Computed values

Compound & Symmetry & Functional & Result \\
\hline
Li5SbS4 & Immm & r2SCAN shifted to the HSE06 gap & refractive index at long wavelengths 2.54; electronic permittivity 6.45; refractive index at 589 nm 2.86; birefringence at long wavelengths 0.093; birefringence at 589 nm 0.179; onset of direct absorption at 1 per μm 2.27 eV \\
NaCdZn2F7 & Imma & r2SCAN shifted to the HSE06 gap & refractive index at long wavelengths 1.49; electronic permittivity 2.21; refractive index at 589 nm 1.50; birefringence at long wavelengths 0.004; birefringence at 589 nm 0.004; Abbe number 78 \\
TbMgInCl6 & P-31c & r2SCAN+rVV10 shifted to the HSE06 gap & refractive index at long wavelengths 1.81; electronic permittivity 3.27; refractive index at 589 nm 1.86; birefringence at long wavelengths 0.001; birefringence at 589 nm 0.001; Abbe number 24 \\
Cd2MnNpO6 & R-3 & r2SCAN+U shifted to the HSE06 gap & refractive index at long wavelengths 2.47; electronic permittivity 6.09; refractive index at 589 nm 3.39; birefringence at long wavelengths 0.058; birefringence at 589 nm 0.731; onset of direct absorption at 1 per μm 2.07 eV \\
Ca2BiF & P4/nmm & r2SCAN shifted to the HSE06 gap & refractive index at long wavelengths 2.70; electronic permittivity 7.28; refractive index at 589 nm 3.30; birefringence at long wavelengths 0.107; birefringence at 589 nm 0.538; onset of direct absorption at 1 per μm 2.06 eV \\
Y5O4(TeO3)2Cl3 & C2/m & r2SCAN shifted to the HSE06 gap & refractive index at long wavelengths 1.94; electronic permittivity 3.78; refractive index at 589 nm 1.98; birefringence at long wavelengths 0.088; birefringence at 589 nm 0.096; Abbe number 34 \\
C24H10Cr2F4O10P2 & P-1 & r2SCAN+rVV10 shifted to the HSE06 gap & refractive index at long wavelengths 1.89; electronic permittivity 3.56; refractive index at 589 nm 1.96; birefringence at long wavelengths 0.184; birefringence at 589 nm 0.200; Abbe number 16 \\
Sr2ZnTeS5 & Cmc21 & r2SCAN shifted to the HSE06 gap & refractive index at long wavelengths 2.88; electronic permittivity 8.28; refractive index at 589 nm 3.47; birefringence at long wavelengths 0.345; birefringence at 589 nm 0.908; onset of direct absorption at 1 per μm 1.67 eV \\
CeS3 & P21/m & r2SCAN+rVV10 shifted to the HSE06 gap & refractive index at long wavelengths 2.79; electronic permittivity 7.77; refractive index at 589 nm 3.50; birefringence at long wavelengths 0.256; birefringence at 589 nm 0.626; onset of direct absorption at 1 per μm 1.76 eV \\
Rb2KSnF8 & P2/m & r2SCAN shifted to the HSE06 gap & refractive index at long wavelengths 1.40; electronic permittivity 1.97; refractive index at 589 nm 1.41; birefringence at long wavelengths 0.105; birefringence at 589 nm 0.123; Abbe number 46 \\
CaBiO3 & R3 & r2SCAN shifted to the HSE06 gap & refractive index at long wavelengths 2.14; electronic permittivity 4.56; refractive index at 589 nm 2.24; birefringence at long wavelengths 0.036; birefringence at 589 nm 0.057; Abbe number 12 \\
C10H6Ag2N10O6 & C2/c & r2SCAN+rVV10 shifted to the HSE06 gap & refractive index at long wavelengths 1.96; electronic permittivity 3.85; refractive index at 589 nm 2.24; birefringence at long wavelengths 0.391; birefringence at 589 nm 0.466; onset of direct absorption at 1 per μm 2.04 eV \\